intermetallic NbRhPtCu (space group I4̄m2, no. 119) by r²SCAN → electrons per atom (filled shells, Nb 4d) 4.1, band centre from the Fermi level (filled shells, Nb 4d) -3.23 eV, electrons per atom (filled shells, Rh 4d) 8.3, band centre from the Fermi level (filled shells, Rh 4d) -2.82 eV, electrons per atom (filled shells, Pt 5d) 8.9, band centre from the Fermi level (filled shells, Pt 5d) -4.12 eV
intermetallic NiRuZnAl (space group F4̄3m, no. 216) by r²SCAN → states at the Fermi level per eV per atom of its element (Ni 3d) 0.38, states at the Fermi level per eV per atom of its element (Ru 4d) 0.70, states at the Fermi level per eV per atom of its element (Zn 3d) 0.019, states at the Fermi level per eV per atom of its element (Al 3p) 0.13